| compound | space group | system | theory | remark | lattice thermal conductivity (LTC) with 1 × 10^17 defects/cm^3 at T = 300 K [W m⁻¹ K⁻¹] | phononic thermal conductivity at 300 K with 1 × 10¹⁸ defects per cubic centimeter [W m⁻¹ K⁻¹] | 300 K lattice thermal conductivity at a defect density of 1E19 cm-3 [W m⁻¹ K⁻¹] | κL at 300 K with 1 × 10²⁰ defects/cm³ [W m⁻¹ K⁻¹] |
|---|---|---|---|---|---|---|---|---|
| 4H-silicon carbide | P63mc, no. 186 | zinc incorporated on the carbon sublattice, 4H, hexagonal carbon site, -1 charge state with 1 unpaired electron, electron-phonon scattering neglected, isotropic average | PBEsol (partly with r2SCAN force constants) + T-matrix and Boltzmann transport | the same calculation in r2SCAN missed its lab check on dopants that give free carriers; the defect's scattering is probably a little low; leaves out scattering by the defect's spin or reorientation; rough, as its electronic state depends on the k-points; sensitive to a small gap between the defect's levels | 418 | 374 | 252 | 108 |